DFT results

According to r²SCAN+rVV10, orthorhombic rubidium lithium cadmium bromide (Rb2LiCdBr5) [Cmc21] has a shortest Li–Br bond length of 2.43 Å, a shortest Cd–Br bond length of 2.67 Å and a shortest Rb–Br bond length of 3.31 Å.